{"formula": "Fd-3m YRh2(110) on Pnma LaGaO3(001)", "xc": "r²SCAN+rVV10 with HSE06 band edges", "remark": "this method failed a lab check: a barrier's change between two metals on one substrate", "electron Schottky barrier [eV]": 1.93, "hole Schottky barrier [eV]": 3.58}
{"formula": "P63/mcm Zr5Al3C(10-10) on P42/mnm TiO2(100)", "xc": "r²SCAN+rVV10 with HSE06 band edges", "remark": "this method failed a lab check: a barrier's change between two metals on one substrate", "electron Schottky barrier [eV]": 0.47, "hole Schottky barrier [eV]": 2.91}